Formula & Space group & Case & Method & Remark & Isotropic ⁴⁵Sc hyperfine coupling a [MHz] & Axial ⁴⁵Sc hyperfine coupling b (A∥ = a + 2b) [MHz] \\
\hline
monoclinic ZrO$_2$ & P2$_1$/c & Sc–Al complex (Sc$_{Zr}$–Al$_{Zr}$), charge -1, spin 1/2, about C1 symmetry, nucleus: Sc with 7 O at 2.06 to 2.37 Å, part of the defect, 2.37 Å from the atom with the most spin & hybrid DFT (HSE06) & transition-metal guests' couplings missed their lab check; this charge is never the stable one & -9.36 & 0.32 \\